hydroxylated (001) face of anatase-phase TiO2 bearing 4.7 terminal OH groups per square nanometer, C atom (in CH3O3S; bonded to 3 H and S) of the adsorbed product of the step OH* + MeSO3H → O3SMe* + H2O, areal coverage of 0.78 per square nanometer by HSE06 ΔSCF on r2SCAN+rVV10 geometries (remark: its lab check passed, but had no case like this; the real surface's full reconstruction is left out; the product may have lower forms) => core-level C 1s binding energy (from the vacuum level of the adsorbate-free surface, calibrated to one measured line) 291.28 eV